| Crystal | Space group | Theory | Result |
|---|---|---|---|
| CuUF6 | P-1, no. 2 | r²SCAN+U shifted to the HSE06 gap | RI (long-wavelength limit) 1.91; optical dielectric constant 3.65; real refractive index (589 nm) 4.13; Δn (long-wavelength limit) 0.600; birefringence at 589 nm 4.127; direct absorption onset at α = 1 μm⁻¹ 2.08 eV |
| C8H10K4O13 | C2 | r²SCAN+rVV10 shifted to the HSE06 gap | RI (long-wavelength limit) 1.56; optical dielectric constant 2.43; real refractive index (589 nm) 1.57; Δn (long-wavelength limit) 0.055; birefringence at 589 nm 0.057; Abbe coefficient 65 |
| RhSbS | P213 | r²SCAN shifted to the HSE06 gap | RI (long-wavelength limit) 3.97; optical dielectric constant 15.8; real refractive index (589 nm) 5.48; direct absorption onset at α = 1 μm⁻¹ 1.82 eV; computed absorption onset energy minus bandgap 0.32 eV; direct absorption onset at α = 10 μm⁻¹ 1.91 eV |
| Li2Y2PaSe6 | C2/m, no. 12 | r²SCAN+rVV10 shifted to the HSE06 gap | RI (long-wavelength limit) 2.40; optical dielectric constant 5.78; real refractive index (589 nm) 2.62; Δn (long-wavelength limit) 0.154; birefringence at 589 nm 0.282; direct absorption onset at α = 1 μm⁻¹ 1.88 eV |